With PBEsol on rescaled r2SCAN geometries, we obtain for a free-standing (001) nanofilm (thickness 2.95 nm) of NbAs (niobium arsenide) in I4_1md (non-symmetric slab, 20 layers of atoms with niobium topmost, at 300 K, current parallel to the less resistive <100> axis in the film plane) (remark: not checked against measurements) a ballistic conductance per unit width of 9.01 G₀/nm, a ballistic conductance per unit cross-sectional area of 0.239 ×10¹⁵ S/m², a (G_bal/A)/(G_bal/A)_bulk of 4.40, a conductivity ratio σ/σ_bulk assuming equal, constant relaxation times of 3.05 and a majority-spin ballistic conductance fraction G_maj/(G_maj + G_min) of 50 %. Calculations on an extra Ar atom in amorphous WN (mean over cells) with DFT-r2SCAN (remark: not checked against measurements; a most stable site has a host atom moved to another place, and a lower one may have been missed; leaves out a cell with no converged saddle; a learned potential made the glass) yield a ΔZPE of the diffusion activation energy of 0.01 eV. Calculations on a C atom (in C6H19HfN4; bonded to 3 H and N; one of 2 alike) of the adsorbed product of the step O-Hf(NEtMe)3* + N2H4 → O-Hf(NEtMe)2(NHNH2)* + HNEtMe (earlier: Hf(NEtMe)4 binds at O-H and loses NEtMe as HNEtMe) on (101) surface of α-cristobalite SiO2 with a single-silanol density of 4.9 nm⁻² (coverage = 0.61/nm2) with r2SCAN ΔSCF on r2SCAN+rVV10 geometries (remark: not checked against measurements; the product may have lower forms) yield a core-level C 1s binding-energy shift relative to C bonded to 3 H and N in gaseous Hf(NEtMe)4, a mean over 4 such atoms of 0.09 eV, an initial-state part of the C 1s shift relative to C bonded to 3 H and N in gaseous Hf(NEtMe)4, a mean over 4 such atoms of 0.48 eV and a final-state (screening) contribution to the C 1s core-level shift relative to C bonded to 3 H and N in gaseous Hf(NEtMe)4, a mean over 4 such atoms of -0.39 eV. Calculations on polar orthorhombic (Pca21) Hf0.5Zr0.5O2 with Er on 6.25% of the cation sites and compensating vacancies on 1.56% of the O sites (Hf15Zr15Er2O63 SQS (one configuration), (001) film strained biaxially by 0%, collective polarization reversal, anions crossing the cation planes, Pbcm-mediated) with DFT (LDA) (remark: not checked against measurements) yield a ferroelectric switching barrier of 150.3 meV per formula unit, an energy difference between the reversed and initial states at fixed dopant positions of 2.8 meV per formula unit and a P_s = ΔP/2 along the c axis of 66.4 μC/cm2. With rev-vdW-DF2, we obtain for an ordered monolayer of the silanetriol C7H10O3Si (O-H* + R-Si(OH)3 → O-Si(OH)2R* + H2O, R = benzyl) on fully OH-capped 4H-SiC(0001) surface, one OH per topmost Si (4.88 molecules/nm², 2 per cell) (remark: this kind of calculation missed its lab check; on the hexagonally stacked one of this polytype's two terraces; such tilts were far too large; the silanes aren't cross-linked) a tail tilt ⟨θ⟩ from the surface normal of 12 degrees. Calculations on Si–Ge bond cleavage in Si(GeH3)3-GeH3 (a cluster model of SiGe) by NH2O⁻ in aqueous solution (3 extra explicit H2O, [etchant] = 1 M, associative pathway) with ωB97M-V/SMD//B3LYP-D4 (remark: this method missed its lab check; no saddle was found, so a constrained structure stands in for it) yield a TS2 electronic energy (Si-Ge bond breaks, vs. free reactants) of -17.9 kJ/mol. Calculations on an Al_Ga-N_i pair in GaN (gallium nitride) (charge +3, C3v symmetry, local vibrational mode: the 5th highest of 6, in a phonon gap) with DFT-r2SCAN (remark: its lab check passed, but had no case like this) yield a harmonic vibrational wavenumber of 429 1/cm, a harmonic vibrational frequency with the defect's ¹⁴N replaced by ¹⁵N of 428 1/cm and a harmonic wavenumber after ¹⁴N → ¹⁵N isotope substitution at an N site 2.18 Å from the defect Al atom of 421 1/cm. Calculations on a Si_Hf-Ta_Hf pair in monoclinic hafnium oxide in P2_1/c (charge 0, spin 1/2, about C1 symmetry, nucleus: Ta with 7 O at 1.97 to 2.24 Å, part of the defect, 4.0 Å from the atom with the most spin) with DFT-HSE06 (remark: transition-metal guests' couplings missed their lab check; the PAW potential made test molecules' isotropic parts too large; the isotropic part lacks core polarization; in a test radical the isotropic part was over 25% off the all-electron value) yield an isotropic part a_iso of the ¹⁸¹Ta hyperfine tensor of -11.5 MHz. Calculations on a C_Al-Ga_Al pair in sapphire (alumina) (charge 0, spin 1/2, about C1 symmetry, nucleus: C with 3 O at 1.38 to 1.39 Å, part of the defect and with the most spin) with DD-PBE0 on HSE06 geometries (remark: this charge is never the stable one) yield an isotropic HFCC for ¹³C of 380 MHz, a dipolar ¹³C hyperfine coupling constant T (A∥ = a_iso + 2T) of 80.8 MHz and a Voronoi spin population of the atom of 0.679 electrons. With ωB97X-D3(BJ), we obtain for the product-side complex on the gas-phase ligand-exchange pathway from NiCl2 + Zn(C2H5)2 to Ni(C2H5)Cl + Zn(C2H5)Cl (on the triplet surface) a distance between the Zn and Cl atoms that become bonded in the reaction of 2.31 angstrom and a MBO of the Zn–Cl bond that forms in the reaction of 0.55. Calculations on an In atom (bonded to 5 O; to 6 O without the defect; 3.43 Å from the defect) at interstitial H (charge -1; as H on metal; nearest metals Zn at 1.7 Å, In at 1.8 Å, Ga at 2.8 Å, Ga at 2.9 Å and Ga at 3.4 Å) in amorphous 1:4:1 indium-gallium-zinc oxide with HSE06 on r2SCAN geometries (remark: such values missed their lab check, which had only other elements; a learned potential made the glass; usually not the lowest form at this charge) yield a C_Q (e²qQ/h) of ¹¹⁵In of -367 MHz. With rev-vdW-DF2, we obtain for CH3* on Ir(211) with C5H5 preadsorbed at 1.6 nm⁻² (simulation cell of 1.82 nm² in the surface plane) a net Bader charge of the adsorbate of -0.20 e, an adsorption-induced work function shift Δφ of -0.13 eV and a largest harmonic frequency of the adsorbed species of 3011 1/cm. Calculations on the reaction N2H4* → NH2NH* + H* on Ru(0001) precovered with 9.8 CO per nm² (1.02 nm² cell) with r2SCAN+rVV10//rev-vdW-DF2 (remark: the same calculation in rev-vdW-DF2 missed its lab check on clean surfaces' barriers; any barrier to entering the layer is left out) yield an E_TS relative to the gas-phase reactant of -1.29 eV. With LC-ωPBE, we obtain for an In dangling bond (back-bonded to two As and one O) near the HfO2/In-terminated InAs(001) interface (0.3 Å into the InAs from interface 1, the upper cation-terminated (001) face of InAs against HfO2, total charge 0, reaction: In• + NH3 → In-NH2 + H) (remark: one path at one site in one model; the released atom ends up bonded, not free; not checked against measurements) an E_TS − E(DB⁰) − E(NH3, gas) of 1.86 eV and a final-state energy relative to the isolated neutral dangling bond and gas-phase NH3 of 0.90 eV. With rev-vdW-DF2, we obtain for Br-precovered Mo(321) (6.3 Br per nm²) with adsorbed HCO (simulation cell of 1.11 nm² in the surface plane) a net Bader charge of the adsorbate of -1.11 e, an adsorption-induced work function shift Δφ of 0.09 eV and a largest harmonic frequency of the adsorbed species of 2946 1/cm. Calculations on the reaction MoH2Cp2* → MoH2(cyclo[CCHCHCHCH])(Cp)* + H* on Si-terminated tetragonal MoSi2(112) precovered with 19.4 Mo per nm² (1.65 nm² cell) with RPBE//rev-vdW-DF2 (remark: the clean surface's value is doubtful; it binds differently on the clean surface) yield a ΔE_TS relative to the clean surface (gas-phase reference for both) of -3.04 eV. Calculations on the band of the C-C stretch of CH bonded to two C (mixed with the C-C stretch of CH bonded to two C and Cu; bend of CH bonded to two C and Cu; one mode per cell) at the reacting site after the step RuCp2 → Ru(C5H5)* + C5H5* on pristine Cu(111) (lateral cell size 0.9 nm²) with rev-vdW-DF2 (remark: the product may have lower forms) yield an average length of the stretching bonds of 1.428 angstrom. Calculations on the gas-phase ligand exchange SiH(N(CH3)2)3 + SiH2Cl2 → SiCl(N(CH3)2)3 + SiH3Cl with ωB97X-D3(BJ) yield an interatomic distance R(Si-Cl) of the newly created bond in the first product of 2.09 angstrom, a Mayer bond order of the new Si-Cl bond in the first product of 1.10, a charge on Si in the first product from Hirshfeld population analysis of 0.44 e, a newly formed Si–H bond distance in product 2 of 1.48 angstrom, a BO_Mayer(Si–H) of the new bond in product 2 of 0.95 and a q(Si) (Hirshfeld, second product) of 0.34 e. Calculations on the Sc_Hf defect in HfZrO4 (HZO) in Pc (spin magnetic moments of 2 and 1 μB in charge states +1 and 0, respectively) with DFT-r2SCAN (remark: the same atoms are lower as another defect; one charge would lose its carrier to a band; the host also self-traps holes; such energies were too low in their lab check) yield a vertical optical ionization energy, hole to the valence band, initial charge state +1 of 0.73 eV. Calculations on an O atom (neighbours Ga at 1.82 Å (which has 4 O), Zn at 1.91 Å (4 O), Ga at 1.92 Å (5 O)) in a-GaZnO (Ga:Zn = 5:1) (defect-free, melt-quenched sample 4, broadened by 1 eV, energy scale aligned to the experimental peak of ZnO) with LAK with a full core hole on r2SCAN geometries (remark: such values missed their lab check; a learned potential made the glass) yield a X-ray absorption onset E_onset at the O K edge (0.25 Mb criterion) of 532.63 eV, an O K-edge XAS centroid (528–548 eV) of 539.13 eV, an energy of the 1st of 4 peaks in the oxygen K-edge X-ray absorption spectrum of 535.1 eV, an energy position of oxygen K-edge XANES peak 2 of 4 of 539.6 eV, an oxygen K-edge NEXAFS peak position (3rd peak out of 4) of 541.7 eV and an O K-edge XANES peak energy (peak 4 of 4) of 545.9 eV. With r2SCAN with a full core hole, we obtain for an O atom (neighbours Zn at 1.92 Å (which has 4 O), Zn at 1.94 Å (4 O), Zn at 1.96 Å (4 O), Zn at 2.02 Å (4 O)) in a-InZnO (In:Zn = 1:5) (defect-free, melt-quenched sample 2, broadened by 1 eV, energy scale aligned to the experimental peak of ZnO) (remark: such values missed their lab check; a learned potential made the glass) a X-ray absorption onset E_onset at the O K edge (0.25 Mb criterion) of 532.25 eV, an O K-edge XAS centroid (528–548 eV) of 538.55 eV, an energy of the 1st of 2 peaks in the oxygen K-edge X-ray absorption spectrum of 534.6 eV and an energy position of oxygen K-edge XANES peak 2 of 2 of 537.0 eV. Calculations on Ge on Mg's site in MgZnSe2 in P-4m2 (an ordered alloy, with the pure elements as reservoirs) with r2SCAN+rVV10 with HSE06 band edges (remark: not checked against measurements) yield a defect formation energy at mid-gap of 3.43 eV and an equilibrium charge state for a mid-gap Fermi level of 1 e. With ωB97X-D3(BJ), we obtain for the gas-phase reaction Hf(CH3O)(MeCp)2(CH3) + cyclo[CH2SiH2CH2SiH2] → Hf(CH2SiH2CH2SiH2(cyclo[CHCHCHCHC(CH3)]))(CH3O)(MeCp)(CH3) (second reactant: a molecular model of a carbosilane ring of two Si; surface modeled: a low-k organosilicate) a Hirshfeld charge at the Hf center of the product of 0.65 e and a q(Si) at the reaction center of the product molecule (Hirshfeld) of 0.33 e. Calculations on a free-standing (110) nanofilm (thickness 3.1 nm) of AlSc in Pm-3m (13-layer slab) with DFT-r2SCAN yield a g(E_F), electronic density of states per atom at the Fermi level of 0.430 states/(eV atom). Calculations on a Zn atom (bonded to 4 O at 1.89 to 2.21 Å; 2.1 Å from the defect's centre; 0.3 Å into the amorphous InGaZn4O7 from the interface) at an O vacancy (charge +2; 0.1 Å into the amorphous Al2O3 from the interface) in a stack of amorphous InGaZn4O7 capped with amorphous Al2O3 with DFT-HSE06 (remark: one small model of the interface; includes a wider rearrangement of the stack) yield a Zn IAO charge (ground state) of 1.52 e. With B3LYP-D4/C-PCM, we obtain for the first transition state in the aqueous cleavage of the In-O bond of In(OH)2(H2O)-OIn(OH)2(H2O) (a cluster model of In2O3) by NH2OH (by its O) (3 further explicit waters, etchant at 1 mol/L, a path on which the metal first binds the new group; at this point: In-N forms) an In–O_LG distance (LG: leaving group) of 2.157 angstrom, an imaginary frequency (absolute value) of 79 1/cm, an indium–nitrogen separation along the forming bond of 3.116 angstrom and an angle between the forming bond and the leaving-group bond of 68 degrees. With DFT-HSE06, we obtain for the Ti_B defect in BN (boron nitride) in F-43m (charge 0, spin 1/2, about D2d symmetry, nucleus: B with 4 N at 1.53 to 1.58 Å, 2.61 Å from the atom with the most spin, mean of 4 alike) (remark: in a test radical the isotropic part was over 25% off the all-electron value) an isotropic component of the boron-11 hyperfine interaction of -0.58 MHz and an A_dip(¹¹B) (A∥ = A_iso + 2A_dip) of 1.27 MHz. Calculations on the etch step (*N)2SiF2 + H(g) → (*N)SiHF2 + *N• (H• breaking the Si-N back bond, from the Si side; once the site has reacted with 1 HF) on amorphous Si3N4 surface bearing 4.3 fluorine atoms and 4.3 NH groups per square nanometer (initial-state bond distances from one Si at the site: 1.58 and 1.58 Å to F, 1.72 and 1.74 Å to N, with the 1.74 Å bond breaking, surface cell of 1.16 nm²) with r2SCAN+rVV10 (remark: its edge-sharing tetrahedra may be unusually reactive; one patch of a glass that a learned potential made; one site of one small amorphous model; the surface is metastable, as it has a lower form) yield a computed gap between the highest occupied and lowest unoccupied levels of the thin slab, surface states included, after the step and loss of any gaseous product of 0.71 eV. Calculations on a near-interface oxygen interstitial in a-Al2O3/ML-MoS2 (d = 2.1 Å from interface 1 (a-Al2O3 side), Al_1O_1 neighbour shell at q = +2, Al_2H_1 at q = -2) with TASK (remark: one site in one model; shallow levels aren't counted; the defect moves or rebonds away from this site) yield an equilibrium charge state at E_F = E_VBM of monolayer MoS2 of 0.00 e and an equilibrium charge state (E_F at the 1L-MoS2 CBM) of -2 e. Calculations on layered hexagonal GaN co-doped with 8.33 cat% Zn and 8.33 cat% Hf, held flat (lattice-matched in plane to wurtzite (0001), biaxially strained by 0%, one SQS supercell (Ga40Zn4Hf4N48)) with HSE06 on r2SCAN+rVV10 geometries (remark: not checked against measurements) yield a total energy relative to the wurtzite-structure film of 455.0 meV per formula unit. With DFT-r2SCAN, we obtain for an O vacancy near the interface of Hf0.5Zr0.5O2/SiO2 on Si(001) (0.1 Å into amorphous Hf0.5Zr0.5O2 from interface 2, the first SiO2/Hf0.5Zr0.5O2 interface) (remark: one site in one model; one charge is only metastable; the glass itself may hold the carrier; the same calculation in HSE06 missed its lab check) a trap energy E_T − E_V for the 0/-1 transition, referenced to the Si valence band of 0.93 eV. With r2SCAN+rVV10 on r2SCAN geometries, we obtain for (101) cleavage of Ga2O3 (gallium oxide) in C2/m (β-Ga2O3 structure, b < c < a, β = 104°, corrugated cleavage with an interlock depth of 1.27 Å, both surfaces Ga-terminated) (remark: not checked against measurements; this cut was chosen for its relaxed work, and a flat one may break fewer bonds) an unrelaxed work of separation (both surfaces combined) of 6.17 J/m^2 and a maximum traction under rigid separation (estimated at the r2SCAN peak-traction opening) of 46.4 GPa.